{"formula": "CdZnSe₂", "sg": "No. 156", "xc": "r2SCAN + SOC", "intrinsic electron or hole concentration at 600 K [per cm³]": 1.9e+14, "intrinsic electron or hole concentration at 900 K [per cm³]": 1.7e+16}
{"formula": "Nb₂Co₂GaBi", "sg": "No. 122", "xc": "r2SCAN + SOC", "remark": "The undoped crystal's own electrons and holes change the coefficient by 10 μV/K or more up to 10¹⁹ per cm³ at 900 K, and the second set's often at heavier doping and lower temperature too. Those values hang on the gap, and on giving electrons and holes the same relaxation time. HSE06 gives these bands a gap of 1.25 eV", "intrinsic σ/τ along the a axis at 600 K [×10¹⁸ per Ω m s]": 0.00046, "intrinsic σ/τ along the a axis at 900 K [×10¹⁸ per Ω m s]": 0.031, "undoped electrical conductivity over relaxation time along the c axis at 600 K [×10¹⁸ per Ω m s]": 0.00032, "undoped electrical conductivity over relaxation time along the c axis at 900 K [×10¹⁸ per Ω m s]": 0.019}
{"formula": "LiNdTi2O6", "sg": "Pmc21", "xc": "r2SCAN meta-GGA", "remark": "signs depend on the cell's orientation", "second-order nonlinear coefficient d33 [pm/V]": 18.2, "second-order nonlinear coefficient d31 [pm/V]": 7.76, "second-order nonlinear coefficient d32 [pm/V]": 0.64}
{"formula": "BaCo(PO₄)₂", "sg": "No. 148", "case": "300 K", "xc": "r2SCAN+U", "grain-interior phonon thermal conductivity parallel to a at 100 nm grain size [W/mK]": 5.3, "lattice thermal conductivity along the b axis within a single 100 nm grain [W/mK]": 5.3, "intragrain lattice thermal conductivity along c for a grain size of 100 nm [W/mK]": 1.9}
{"formula": "LaScMoO₆", "sg": "No. 149", "xc": "r2SCAN meta-GGA", "Raman shift Δν̃ of the most intense peak [cm-1]": 769, "percent of the area under the Raman spectrum due to the strongest band": 36, "absolute Raman scattering efficiency of the strongest line [×10⁻⁹ per cm per sr]": 520, "spectrally integrated Raman efficiency (all bands) [×10⁻⁹ per cm per sr]": 1500, "directionally averaged high-frequency permittivity": 4.76}
{"formula": "BiTiSbO₆", "sg": "No. 163", "xc": "r2SCAN meta-GGA", "298 K rms displacement ⟨u_c²⟩^(1/2) of bismuth atoms [Å]": 0.085, "square root of the mean-square displacement (MSD) of Bi along an axis normal to c at 298 K [Å]": 0.092, "298 K rms displacement ⟨u_c²⟩^(1/2) of titanium atoms [Å]": 0.096, "square root of the mean-square displacement (MSD) of Ti along an axis normal to c at 298 K [Å]": 0.066, "298 K rms displacement ⟨u_c²⟩^(1/2) of antimony atoms [Å]": 0.073, "square root of the mean-square displacement (MSD) of Sb along an axis normal to c at 298 K [Å]": 0.059}
{"formula": "MnCu₇", "sg": "No. 225", "xc": "r2SCAN meta-GGA", "Mn-projected ⟨ωph⟩ [cm-1]": 207, "Cu-projected ⟨ωph⟩ [cm-1]": 162}
{"formula": "CuMnO₂", "sg": "No. 12", "case": "300 K", "xc": "r2SCAN+U", "50% quantile of the κL-weighted phonon frequency distribution for a 100 nm grain size [cm-1]": 130, "90% quantile of the κL-weighted phonon frequency distribution for a 100 nm grain size [cm-1]": 294}